Computed values

DFT (r2SCAN) gives Ce2IrPt4Si3 (space group Ibam) a theoretical bandgap of 0.00 eV.

hybrid DFT (HSE06) predicts that CsCu2IBr2 (space group Pm) has a theoretical bandgap of 3.29 eV.

hybrid DFT (HSE06) predicts that ST12 silicon has a theoretical bandgap of 1.71 eV. Experiment gives Si (cubic, Fd-3m) a band gap of 1.11 eV.

DFT (r2SCAN) predicts that TlZrSe2 (space group P6_3/mmc) has a theoretical bandgap of 0.00 eV.